{"compound": "MoO5Zr", "space_group": "C2/c, no. 15", "method": "HSE", "net magnetic moment μ [Bohr magnetons per atom]": 0.00}
{"compound": "H4V3", "space_group": "Fd-3m, no. 227", "method": "r²SCAN", "net magnetic moment μ [Bohr magnetons per atom]": 0.19}